Relaxed structures from a DFT study of an O vacancy near the interface of HfO2/SiO2 on Si0.5Ge0.5(001) strained to Si

They can include metastable forms and reference structures, such as a clean host or a free molecule. Learned potentials proposed many of the starting structures, and made any amorphous part.

A reaction's end (Ge40H6Hf33O130Si82), relaxed in r2SCAN:
291
Lattice="10.8885 0 0 0 10.8885 0 1.0953 -0.3708 38.3968" pbc="T T T"
O 2.847 2.729 0.005
O 8.311 8.105 0.055
Si 9.461 9.251 0.148
Si 4.034 3.841 0.169
Si 1.968 7.033 0.245
Si 4.033 9.418 0.238
Si 1.593 1.721 0.272
Si 7.483 1.788 0.432
Si 9.116 3.597 0.443
Si 7.212 6.948 0.351
Si 0.202 8.086 1.448
Si 2.828 0.072 1.503
Ge 5.599 8.204 1.539
Si 8.473 0.023 1.578
Si 5.645 2.728 1.551
Si 3.023 5.468 1.583
Ge 0.071 2.775 1.682
Si 8.306 5.39 1.687
Si 4.25 1.36 2.921
Si 9.758 6.768 2.948
Ge 1.539 9.495 2.896
Ge 1.549 4.175 2.988
Ge 4.315 6.82 3.038
Ge 7.012 9.58 2.954
Ge 9.749 1.298 3.117
Ge 6.929 4.068 3.075
Si 2.912 2.723 4.317
Si 8.379 8.146 4.307
Si 5.58 0.003 4.357
Si 8.357 2.713 4.432
Si 0.168 5.468 4.421
Si 2.92 8.203 4.369
Ge 5.634 5.465 4.506
Ge 0.253 10.818 4.464
Ge 6.976 1.336 5.775
Ge 1.612 1.388 5.82
Ge 4.188 4.072 5.807
Si 9.721 4.075 5.808
Ge 1.568 6.825 5.774
Ge 7.064 6.853 5.844
Si 4.27 9.531 5.792
Ge 9.669 9.48 5.799
Si 2.951 0 7.211
Si 8.351 -0.001 7.186
Ge 5.615 2.723 7.195
Si 11.058 2.71 7.207
Si 8.395 5.427 7.217
Si 2.903 5.481 7.207
Ge 11.064 8.142 7.224
Si 5.613 8.178 7.212
Si 9.695 1.336 8.584
Ge 4.27 1.371 8.645
Ge 1.563 4.093 8.587
Ge 6.997 4.09 8.622
Si 4.271 6.794 8.604
Ge 1.557 9.539 8.614
Ge 7.024 9.522 8.607
Ge 9.699 6.785 8.669
Ge 5.682 0.022 10.049
Si 11 -0.04 9.987
Si 8.342 2.669 9.988
Si 2.953 2.795 10.015
Si 5.603 5.439 10.017
Si 2.93 8.155 9.986
Ge 11.094 5.42 10.073
Si 8.355 8.174 10.059
Ge 1.545 1.356 11.248
Ge 9.631 4.045 11.407
Ge 6.97 6.793 11.43
Ge 4.283 9.517 11.394
Ge 7.04 1.371 11.536
Si 4.31 4.104 11.476
Ge 1.591 6.837 11.459
Si 9.685 9.515 11.475
Si 2.92 0.073 12.655
Ge 11.045 2.62 12.714
Si 8.319 5.427 12.828
Si 11.046 8.161 12.849
Si 5.638 2.742 12.919
Si 2.989 5.501 12.852
Ge 5.632 8.183 12.9
Si 8.34 -0.082 12.954
Ge 1.562 4.047 14.021
Ge 1.623 9.59 14.058
Si 4.249 1.296 14.166
Si 9.684 6.764 14.207
Ge 9.763 1.255 14.277
Ge 7.008 4.109 14.356
Ge 4.229 6.877 14.404
Ge 7.006 9.475 14.498
H 7.013 6.818 14.736
Si 2.646 2.49 15.38
Si 10.923 5.186 15.371
Si 0.562 0.169 15.541
Si 8.731 2.944 15.515
Si 3.277 8.777 15.541
Si 5.055 10.431 15.536
Si 5.974 5.869 15.644
Si 8.218 7.761 15.801
O 1.576 1.385 15.944
O 9.846 4.071 15.987
H 0.795 5.841 16.458
O 3.098 3.289 16.724
O 7.078 6.788 16.758
H 5.289 0.027 16.928
O 8.189 2.181 16.855
O 5.125 5.371 16.997
O 2.534 8.671 17.029
O 11.242 10.26 16.962
O 9.064 8.111 17.223
H 7.053 6.768 17.728
Si 1.344 9.367 17.903
O 6.486 3.543 18.232
Si 7.875 2.717 18.346
Si 2.612 3.372 18.264
O 10.06 5.915 18.318
O 1.086 3.966 18.373
Si 5.313 4.639 18.411
Si 9.872 7.517 18.506
O 11.316 8.23 18.602
O 9.24 3.48 18.826
O 2.712 1.902 18.905
O 3.833 4.223 18.95
Si 10.53 4.49 18.96
O 2.033 10.256 19.064
O 7.464 1.509 19.311
O 5.982 5.605 19.553
Si 2.112 0.77 19.871
O 9.038 7.761 19.918
O 0.604 1.282 20.223
O 6.686 10.076 20.31
O 10.768 4.736 20.531
Si 7.561 0.546 20.587
O 9.16 0.259 20.749
Si 6.416 5.218 21.083
O 2.977 0.605 21.219
Si 10.414 1.04 21.376
O 7.858 4.558 21.36
Si 9.23 8.008 21.52
O 5.307 4.192 21.714
Hf 6.019 8.825 21.659
O 6.41 6.688 21.791
O 10.404 8.962 21.887
O 7.119 1.201 21.987
O 3.274 5.778 21.974
Hf 9.745 4.476 22.133
O 10.048 2.427 22.213
O 4.163 8.252 22.187
O 9.349 6.592 22.368
O 7.894 8.585 22.362
O 2.894 3.158 22.491
Si 3.923 4.389 22.499
O 1.569 7.706 22.479
O 11.053 0.289 22.664
Si 3.037 7.203 22.686
O 5.395 10.311 22.912
Hf 3.193 1.049 23.127
Hf 0.713 9.247 23.444
O 11.319 4.82 23.454
Hf 7.617 6.653 23.63
O 2.604 9.969 23.62
Hf 6.609 0.862 23.876
O 4.944 1.988 23.922
O 1.617 1.827 24.044
O 6.5 5.031 24.122
O 3.875 4.63 24.156
Hf 10.462 1.555 24.277
O 8.436 2.002 24.33
O 8.889 4.879 24.252
O 5.909 7.639 24.325
O 3.376 7.23 24.363
Hf 1.882 3.842 24.482
Hf 4.457 9.214 24.455
Hf 10.46 6.04 25.046
O 11.484 7.841 24.982
O 8.756 7.458 25.093
O 10.662 10.618 25.056
O 6.253 10.155 25.219
Hf 7.533 3.627 25.323
Hf 5.073 5.946 25.291
O 3.752 0.351 25.379
O 11.032 3.09 25.574
O 1.413 5.493 25.774
O 6.617 1.682 25.881
Hf 4.579 2.215 26.06
O 2.751 3.024 26.208
O 5.62 4.031 26.233
Hf 2.183 7.327 26.326
O 3.747 8.783 26.356
O 6.729 6.286 26.632
O 3.791 6.035 26.818
O 8.635 9.776 26.843
O 9.82 6.004 26.92
Hf 6.849 -0.239 27.086
Hf 8.331 7.593 27.095
Hf 10.553 10.432 27.109
O 1.49 0.787 27.166
O 8.027 3.768 27.218
O 1.311 9.129 27.189
Hf 3.05 10.482 27.231
O 9.958 1.465 27.352
Hf 0.969 2.726 27.47
O 4.726 0.887 27.677
O 6.53 8.818 27.879
Hf 6.539 4.922 28.199
O 10.003 7.948 28.339
O 1.973 6.908 28.386
O 7.303 1.138 28.517
O 10.422 3.925 28.517
O 2.276 3.793 28.632
Hf 8.908 2.506 28.697
O 4.941 3.657 28.745
Hf 3.405 5.478 28.804
O 8.051 6.18 28.857
Hf 9.983 5.864 29.07
O 5.253 6.386 29.16
O 2.799 9.728 29.19
O 10.649 10.34 29.192
Hf 0.861 8.518 29.3
Hf 5.634 1.885 29.527
O 0.955 1.874 29.664
O 7.328 3.479 29.72
Hf 5.799 8.325 29.709
O 5.446 10.484 29.979
O 3.763 1.511 30.214
O 11.098 6.941 30.433
Hf 2.389 2.973 30.516
O 9.309 1.89 30.589
O 2.944 5.114 30.693
O 7.411 8.194 30.692
Hf 3.645 10.366 30.84
Hf 10.93 0.496 30.904
O 9.565 4.674 31.054
O 4.435 8.469 31.204
O 0.94 9.365 31.208
O 5.878 2.517 31.558
Hf 7.958 3.25 31.714
O 1.976 0.861 31.918
O 1.085 3.696 31.962
Si 10.605 4.507 32.271
Si 7.739 8.403 32.261
O 3.528 3.383 32.39
O 7.106 4.932 32.399
O 9.2 7.843 32.526
Hf 11.191 7.874 32.469
O 9.908 0.098 32.593
O 2.422 7.216 32.577
O 7.491 9.953 32.623
Si 4.859 2.606 32.836
Hf 2.541 5.188 32.775
O 7.831 1.707 32.939
O 11.262 5.816 32.939
O 3.242 9.84 33.012
O 6.529 7.593 33.081
Si 8.434 0.248 33.236
O 4.291 1.119 33.198
Si 2.777 0.477 33.306
O 4.753 5.945 33.257
Hf 4.084 7.953 33.279
O 9.79 3.581 33.367
Si 6.402 5.939 33.415
O 5.461 3.321 34.174
O 11.217 8.719 34.262
O 1.952 0.774 34.625
O 2.468 5.195 34.735
O 7.208 5.838 34.83
O 8.286 0.064 34.858
Si 10.007 3.428 35.033
O 3.444 7.61 35.135
O 11.531 2.872 35.381
O 3.508 2.536 35.648
O 8.807 2.507 35.563
O 9.67 4.911 35.565
O 9.282 7.461 35.571
Si 5.135 2.794 35.702
Si 10.781 8.131 35.696
O 6.216 1.561 35.826
Si 1.979 1.947 35.757
Si 8.516 6.048 35.786
Si 2.469 6.444 35.761
Si 7.829 1.238 35.871
O 11.849 6.969 36.045
O 10.841 9.201 36.949
O 5.467 3.782 36.959
O 1.889 1.243 37.213
O 2.891 5.872 37.224
O 7.914 5.944 37.291
O 8.162 0.776 37.372
H 5.735 9.597 37.393
H 10.683 3.639 37.503
O 4.008 7.929 38.213

A reaction's end (Ge40H6Hf33O130Si82), relaxed in r2SCAN:
291
Lattice="10.8885 0 0 0 10.8885 0 1.0953 -0.3708 38.3968" pbc="T T T"
O 2.841 2.746 0.012
O 8.305 8.123 0.055
Si 9.458 9.267 0.138
Si 4.032 3.856 0.163
Si 1.967 7.05 0.243
Si 4.03 9.436 0.229
Si 1.59 1.735 0.271
Si 7.207 6.963 0.344
Si 7.481 1.803 0.429
Si 9.113 3.613 0.436
Si 0.198 8.104 1.44
Si 2.828 0.09 1.498
Si 5.643 2.747 1.546
Ge 5.597 8.223 1.53
Si 8.475 0.04 1.572
Si 3.025 5.486 1.579
Ge 0.068 2.795 1.676
Si 8.303 5.408 1.68
Si 4.248 1.379 2.913
Si 9.755 6.788 2.938
Ge 1.535 9.514 2.888
Ge 7.01 9.599 2.943
Ge 1.547 4.195 2.978
Ge 4.314 6.841 3.032
Ge 9.747 1.318 3.111
Ge 6.926 4.089 3.068
Si 5.578 0.022 4.346
Si 2.909 2.744 4.306
Si 8.376 8.167 4.297
Si 8.354 2.734 4.421
Si 0.165 5.49 4.41
Si 2.918 8.223 4.359
Ge 5.634 5.488 4.5
Ge 0.254 10.841 4.455
Ge 1.61 1.412 5.811
Ge 6.974 1.357 5.761
Ge 4.184 4.093 5.794
Si 9.718 4.098 5.795
Ge 1.565 6.847 5.761
Ge 7.063 6.877 5.837
Ge 9.667 9.503 5.786
Si 4.266 9.553 5.78
Si 2.949 0.023 7.2
Si 8.349 0.023 7.171
Ge 5.612 2.743 7.178
Si 11.055 2.736 7.194
Si 2.898 5.503 7.192
Si 8.397 5.451 7.207
Si 5.608 8.203 7.201
Ge 11.066 8.169 7.209
Ge 4.268 1.395 8.631
Si 9.691 1.362 8.567
Ge 1.558 4.119 8.576
Ge 6.992 4.112 8.603
Si 4.262 6.818 8.587
Ge 1.555 9.565 8.602
Ge 7.019 9.552 8.592
Ge 9.703 6.813 8.654
Si 10.997 -0.01 9.971
Ge 5.683 0.054 10.038
Si 8.336 2.692 9.969
Si 2.951 2.819 10
Si 5.592 5.457 9.991
Si 2.927 8.177 9.975
Si 8.354 8.203 10.034
Ge 11.102 5.458 10.063
Ge 1.549 1.379 11.235
Ge 9.632 4.073 11.373
Ge 6.966 6.81 11.386
Ge 4.285 9.539 11.377
Ge 7.035 1.405 11.53
Si 4.305 4.129 11.46
Ge 1.597 6.871 11.468
Si 9.677 9.547 11.451
Si 2.923 0.091 12.641
Ge 11.05 2.665 12.684
Si 8.31 5.451 12.785
Si 11.024 8.195 12.834
Si 8.327 -0.063 12.936
Si 5.636 2.785 12.913
Si 3.008 5.531 12.854
Ge 5.641 8.196 12.867
Ge 1.546 4.102 14.006
Ge 1.608 9.619 14.042
Si 4.244 1.325 14.147
Ge 9.744 1.312 14.222
Si 9.627 6.812 14.173
Ge 6.998 4.178 14.355
Ge 4.276 6.9 14.414
Ge 6.996 9.473 14.48
Si 2.642 2.534 15.346
Si 10.891 5.246 15.345
Si 0.539 0.242 15.486
Si 8.73 2.982 15.501
Si 3.24 8.794 15.544
Si 5.039 10.443 15.514
Si 6.117 6.025 15.659
Si 8.022 7.614 15.75
O 1.568 1.437 15.916
O 9.846 4.109 15.963
H 0.763 5.913 16.425
O 3.145 3.324 16.675
O 8.254 2.175 16.839
H 5.292 0.031 16.911
O 11.16 10.35 16.904
O 2.443 8.718 17.021
O 5.446 5.732 17.134
O 8.693 7.825 17.272
Si 1.213 9.422 17.852
O 6.604 3.643 18.105
Si 2.711 3.406 18.234
Si 7.943 2.754 18.323
O 10.122 5.89 18.337
O 1.187 4.004 18.394
Si 5.473 4.754 18.417
Si 9.718 7.448 18.495
O 11.096 8.312 18.459
O 9.337 3.454 18.811
O 3.962 4.282 18.825
O 2.795 1.924 18.878
Si 10.61 4.479 18.986
H 5.047 9.307 19.012
O 1.944 10.282 19.034
O 7.459 1.609 19.328
O 6.065 5.562 19.673
H 3.77 8.727 19.694
O 4.736 8.666 19.666
Si 2.135 0.812 19.846
O 8.989 7.705 19.945
O 0.668 1.396 20.233
O 6.798 10.138 20.296
Si 7.624 0.612 20.585
O 10.803 4.719 20.561
O 9.232 0.36 20.696
O 3.01 0.57 21.174
Si 6.423 5.173 21.196
Si 10.476 1.101 21.379
O 7.871 4.529 21.471
Si 9.19 7.999 21.538
Hf 5.963 8.812 21.529
O 5.306 4.128 21.774
O 6.359 6.65 21.886
O 10.364 8.966 21.892
O 7.179 1.238 21.996
O 3.291 5.752 22.007
Hf 9.773 4.498 22.175
O 10.097 2.452 22.26
O 4.183 8.226 22.349
O 7.833 8.561 22.325
O 9.346 6.599 22.408
O 2.866 3.134 22.486
Si 3.913 4.347 22.533
O 1.585 7.702 22.454
O 11.104 0.296 22.638
Si 3.029 7.16 22.746
O 5.409 10.29 22.855
Hf 3.176 1.022 23.117
Hf 0.706 9.233 23.433
O 11.34 4.849 23.487
O 2.59 9.96 23.61
Hf 7.591 6.652 23.663
Hf 6.606 0.842 23.847
O 4.928 1.954 23.893
O 1.628 1.813 24.077
O 3.868 4.573 24.19
O 6.503 5.004 24.156
Hf 10.468 1.538 24.289
O 8.447 1.978 24.349
O 8.896 4.868 24.283
O 3.344 7.162 24.41
O 5.903 7.593 24.436
Hf 4.482 9.172 24.421
Hf 1.868 3.826 24.52
O 11.492 7.823 24.972
O 10.653 10.587 25.042
Hf 10.45 6.039 25.076
O 8.75 7.456 25.123
O 6.252 10.136 25.188
Hf 7.54 3.601 25.341
Hf 5.067 5.902 25.335
O 3.744 0.339 25.365
O 11.023 3.071 25.587
O 1.392 5.472 25.825
O 6.602 1.659 25.859
Hf 4.566 2.192 26.034
O 2.743 3.008 26.241
O 5.618 3.996 26.266
Hf 2.181 7.312 26.339
O 3.733 8.774 26.333
O 6.728 6.253 26.672
O 8.623 9.765 26.847
O 3.784 6.016 26.852
O 9.801 5.99 26.946
Hf 6.838 -0.25 27.064
Hf 8.315 7.58 27.117
Hf 10.544 10.412 27.106
O 1.474 0.767 27.159
O 8.021 3.744 27.238
O 1.298 9.11 27.189
Hf 3.043 10.468 27.21
O 9.948 1.444 27.351
Hf 0.965 2.708 27.491
O 4.712 0.882 27.667
O 6.508 8.814 27.876
Hf 6.536 4.902 28.234
O 1.975 6.906 28.408
O 9.991 7.939 28.352
O 7.285 1.12 28.507
O 10.41 3.902 28.531
Hf 8.899 2.479 28.699
O 2.26 3.792 28.654
O 4.926 3.663 28.796
Hf 3.404 5.47 28.83
O 8.045 6.16 28.894
Hf 9.976 5.845 29.083
O 5.25 6.383 29.184
O 2.794 9.719 29.178
O 10.644 10.33 29.192
Hf 0.855 8.505 29.299
Hf 5.619 1.866 29.529
O 0.952 1.858 29.668
O 7.323 3.45 29.732
Hf 5.787 8.327 29.711
O 5.428 10.482 29.987
O 3.75 1.499 30.221
O 11.09 6.931 30.443
Hf 2.382 2.964 30.528
O 9.302 1.867 30.597
O 2.928 5.107 30.716
O 7.405 8.21 30.688
Hf 3.619 10.355 30.837
Hf 10.922 0.482 30.904
O 9.56 4.655 31.065
O 4.42 8.463 31.207
O 0.948 9.355 31.208
O 5.874 2.492 31.567
Hf 7.952 3.231 31.719
O 1.969 0.851 31.926
O 1.078 3.679 31.98
Si 10.6 4.494 32.282
Si 7.734 8.398 32.258
O 3.525 3.372 32.399
O 7.096 4.915 32.401
O 9.194 7.834 32.525
Hf 11.187 7.861 32.463
O 9.905 0.08 32.599
O 2.413 7.205 32.587
O 7.484 9.943 32.642
Si 4.855 2.592 32.841
Hf 2.535 5.176 32.787
O 11.255 5.805 32.948
O 7.832 1.696 32.955
O 3.232 9.83 33.02
O 6.522 7.58 33.07
Si 8.434 0.236 33.246
O 4.283 1.11 33.218
Si 2.77 0.468 33.313
O 4.746 5.936 33.266
Hf 4.077 7.946 33.276
O 9.782 3.572 33.38
Si 6.396 5.929 33.411
O 5.46 3.314 34.175
O 11.215 8.713 34.257
O 1.944 0.77 34.632
O 2.46 5.191 34.751
O 7.206 5.835 34.827
O 8.289 0.059 34.871
Si 10.001 3.426 35.041
O 3.441 7.61 35.139
O 11.525 2.871 35.391
O 8.802 2.507 35.58
O 9.666 4.91 35.573
O 9.279 7.462 35.572
O 3.504 2.534 35.656
Si 5.131 2.791 35.701
Si 10.778 8.133 35.69
O 6.212 1.559 35.836
Si 1.974 1.946 35.758
Si 8.512 6.05 35.782
Si 2.465 6.448 35.764
Si 7.825 1.236 35.875
O 11.847 6.976 36.057
O 10.834 9.212 36.94
O 5.464 3.787 36.955
O 1.885 1.246 37.218
O 2.89 5.88 37.231
O 7.907 5.955 37.289
O 8.153 0.776 37.38
H 5.731 9.615 37.384
H 10.686 3.66 37.502
O 4.003 7.948 38.211

A reaction's end (Ge40H6Hf33O130Si82), relaxed in r2SCAN:
291
Lattice="10.8885 0 0 0 10.8885 0 1.0953 -0.3708 38.3968" pbc="T T T"
O 2.831 2.752 0.01
O 8.294 8.13 0.053
Si 9.449 9.273 0.135
Si 4.022 3.861 0.16
Si 1.956 7.055 0.24
Si 4.019 9.442 0.225
Si 1.581 1.741 0.268
Si 7.198 6.969 0.34
Si 7.472 1.808 0.426
Si 9.103 3.62 0.433
Si 0.187 8.108 1.437
Si 2.817 0.096 1.494
Si 5.632 2.751 1.542
Ge 5.585 8.227 1.525
Si 8.464 0.046 1.569
Si 3.014 5.492 1.576
Ge 0.057 2.8 1.672
Si 8.292 5.413 1.677
Si 4.236 1.385 2.909
Si 9.742 6.793 2.935
Ge 1.523 9.52 2.883
Ge 6.997 9.605 2.938
Ge 1.534 4.201 2.974
Ge 4.302 6.847 3.028
Ge 9.735 1.325 3.107
Ge 6.913 4.095 3.064
Si 5.565 0.028 4.342
Si 2.896 2.749 4.302
Si 8.363 8.173 4.292
Ge 0.24 -0.043 4.45
Si 8.341 2.74 4.417
Si 0.152 5.495 4.406
Si 2.905 8.23 4.354
Ge 5.62 5.493 4.496
Ge 1.595 1.418 5.806
Ge 6.959 1.363 5.756
Ge 4.17 4.099 5.79
Si 9.704 4.104 5.791
Ge 1.55 6.854 5.756
Ge 7.048 6.883 5.833
Ge 9.653 9.509 5.781
Si 4.252 9.559 5.776
Si 2.933 0.029 7.195
Si 8.334 0.029 7.165
Ge 5.596 2.748 7.173
Si 11.039 2.742 7.189
Si 2.882 5.509 7.187
Si 8.381 5.457 7.203
Si 5.593 8.209 7.196
Ge 11.05 8.174 7.204
Ge 4.251 1.401 8.626
Si 9.674 1.369 8.562
Ge 1.542 4.126 8.57
Ge 6.975 4.118 8.598
Si 4.246 6.824 8.582
Ge 9.686 6.82 8.649
Ge 1.539 9.571 8.598
Ge 7.003 9.558 8.586
Si 10.979 -0.003 9.965
Ge 5.665 0.058 10.032
Si 8.318 2.698 9.964
Si 2.933 2.827 9.993
Si 5.574 5.463 9.986
Si 2.909 8.182 9.969
Si 8.336 8.209 10.03
Ge 11.084 5.464 10.058
Ge 1.53 1.388 11.227
Ge 9.612 4.082 11.369
Ge 6.946 6.817 11.383
Ge 4.267 9.543 11.37
Si 9.657 9.554 11.444
Ge 7.015 1.413 11.524
Si 4.285 4.137 11.455
Ge 1.578 6.876 11.464
Si 2.904 0.097 12.628
Ge 11.03 2.673 12.677
Si 8.29 5.459 12.783
Si 11.006 8.203 12.827
Si 8.306 -0.056 12.928
Si 5.613 2.791 12.907
Si 2.988 5.536 12.852
Ge 5.618 8.199 12.865
Ge 1.525 4.107 14.003
Ge 1.591 9.629 14.028
Si 4.222 1.328 14.137
Ge 9.724 1.319 14.212
Si 9.61 6.82 14.169
Ge 6.976 4.182 14.351
Ge 4.247 6.91 14.415
Ge 6.971 9.483 14.473
Si 2.618 2.532 15.337
Si 10.871 5.253 15.341
Si 0.515 0.244 15.474
Si 8.711 2.987 15.494
Si 3.211 8.808 15.545
Si 5.016 10.454 15.512
Si 6.097 6.035 15.649
Si 7.998 7.624 15.738
O 1.543 1.438 15.912
O 9.823 4.116 15.956
H 0.737 5.92 16.425
O 3.13 3.322 16.665
O 8.238 2.18 16.836
H 5.28 0.051 16.901
O 11.116 10.339 16.876
O 2.398 8.726 17.002
O 5.451 5.757 17.151
O 8.636 7.824 17.28
Si 1.18 9.432 17.845
O 6.611 3.659 18.112
Si 2.687 3.406 18.222
Si 7.949 2.759 18.321
O 10.088 5.899 18.34
O 1.175 4.028 18.376
Si 5.454 4.732 18.396
O 11.055 8.321 18.446
Si 9.686 7.458 18.491
O 9.341 3.457 18.801
O 3.95 4.274 18.81
O 2.763 1.938 18.88
H 5.764 8.572 18.89
Si 10.601 4.494 18.982
O 1.864 10.324 19.012
O 7.449 1.635 19.336
H 5.582 7.104 19.509
O 5.372 8.074 19.618
O 6.017 5.569 19.674
Si 2.097 0.821 19.841
O 8.948 7.72 19.94
O 0.637 1.422 20.242
O 6.739 10.204 20.333
Si 7.593 0.66 20.611
O 10.803 4.728 20.555
O 9.196 0.374 20.72
O 2.971 0.59 21.173
Si 6.438 5.16 21.21
Si 10.452 1.111 21.387
O 7.883 4.503 21.413
Si 9.187 8.004 21.532
Hf 5.994 8.832 21.553
O 5.313 4.124 21.772
O 6.396 6.64 21.881
O 10.375 8.955 21.873
O 7.162 1.302 22.016
O 3.328 5.778 21.993
Hf 9.778 4.505 22.172
O 10.087 2.463 22.273
O 4.207 8.255 22.347
O 7.843 8.585 22.343
O 9.327 6.6 22.393
O 2.87 3.154 22.485
Si 3.919 4.364 22.532
O 1.599 7.711 22.456
O 11.07 0.293 22.643
Si 3.051 7.186 22.731
O 5.352 10.364 22.871
Hf 3.198 1.023 23.103
Hf 0.709 9.238 23.426
O 11.344 4.857 23.48
O 2.584 9.975 23.619
Hf 7.6 6.668 23.683
Hf 6.588 0.869 23.861
O 4.923 1.998 23.917
O 1.633 1.811 24.061
O 6.507 5.016 24.147
O 3.868 4.598 24.185
Hf 10.471 1.54 24.294
O 8.899 4.883 24.279
O 8.451 1.99 24.365
O 3.358 7.183 24.402
O 5.912 7.613 24.426
Hf 4.481 9.198 24.425
Hf 1.874 3.824 24.506
O 11.499 7.828 24.968
O 10.66 10.59 25.047
Hf 10.463 6.042 25.079
O 8.77 7.471 25.127
O 6.272 10.142 25.184
Hf 7.543 3.613 25.341
Hf 5.07 5.919 25.327
O 3.763 0.343 25.374
O 11.031 3.082 25.581
O 1.405 5.48 25.818
O 6.602 1.67 25.872
Hf 4.568 2.208 26.048
O 2.742 3.018 26.234
O 5.622 4.013 26.26
Hf 2.189 7.322 26.333
O 3.739 8.782 26.338
O 6.74 6.262 26.66
O 3.793 6.028 26.847
O 9.811 5.995 26.948
O 8.63 9.771 26.854
Hf 6.844 -0.244 27.063
Hf 8.324 7.589 27.121
Hf 10.552 10.42 27.106
O 1.482 0.777 27.159
O 8.026 3.752 27.236
O 1.303 9.117 27.19
Hf 3.049 10.475 27.215
O 9.954 1.454 27.348
Hf 0.968 2.717 27.485
O 4.716 0.886 27.677
O 6.512 8.82 27.874
Hf 6.539 4.91 28.226
O 1.979 6.911 28.404
O 9.996 7.943 28.355
O 7.293 1.124 28.509
O 10.415 3.908 28.53
O 2.265 3.796 28.65
Hf 8.903 2.485 28.698
O 4.932 3.662 28.781
Hf 3.406 5.476 28.824
O 8.048 6.168 28.889
Hf 9.979 5.85 29.084
O 5.254 6.387 29.179
O 2.798 9.724 29.181
O 10.649 10.336 29.192
Hf 0.861 8.51 29.299
Hf 5.624 1.87 29.527
O 0.954 1.864 29.667
O 7.326 3.458 29.728
Hf 5.789 8.331 29.708
O 5.434 10.486 29.99
O 3.754 1.506 30.222
O 11.097 6.935 30.442
Hf 2.384 2.969 30.525
O 9.305 1.875 30.596
O 2.935 5.112 30.712
O 7.407 8.212 30.685
Hf 3.625 10.361 30.838
Hf 10.925 0.488 30.904
O 9.56 4.664 31.062
O 4.422 8.467 31.206
O 0.948 9.361 31.208
O 5.874 2.502 31.564
Hf 7.953 3.238 31.716
O 1.971 0.857 31.924
O 1.079 3.688 31.974
Si 10.6 4.501 32.279
Si 7.734 8.402 32.255
O 3.523 3.377 32.398
O 7.097 4.922 32.398
O 9.194 7.839 32.522
Hf 11.187 7.867 32.461
O 9.906 0.087 32.597
O 2.414 7.211 32.584
O 7.485 9.948 32.636
Si 4.855 2.599 32.839
Hf 2.535 5.182 32.782
O 11.255 5.811 32.947
O 7.83 1.702 32.951
O 3.235 9.836 33.019
O 6.522 7.586 33.069
Si 8.433 0.242 33.242
O 4.284 1.117 33.215
Si 2.772 0.474 33.311
O 4.745 5.941 33.262
Hf 4.078 7.951 33.274
O 9.782 3.578 33.375
Si 6.395 5.935 33.408
O 5.458 3.322 34.173
O 11.213 8.72 34.256
O 1.943 0.776 34.629
O 2.459 5.196 34.746
O 7.203 5.84 34.825
O 8.285 0.064 34.867
Si 9.998 3.431 35.036
O 3.44 7.614 35.137
O 11.522 2.877 35.386
O 8.799 2.512 35.575
O 9.663 4.915 35.57
O 9.277 7.467 35.569
O 3.5 2.54 35.653
Si 5.127 2.798 35.698
Si 10.775 8.138 35.687
O 6.208 1.566 35.832
Si 1.971 1.952 35.754
Si 8.509 6.054 35.779
Si 2.463 6.453 35.76
Si 7.821 1.242 35.87
O 11.844 6.982 36.053
O 10.829 9.216 36.938
O 5.458 3.793 36.953
O 1.878 1.252 37.214
O 2.884 5.884 37.228
O 7.903 5.959 37.285
O 8.148 0.782 37.376
H 5.718 9.621 37.38
H 10.676 3.666 37.498
O 3.99 7.955 38.209
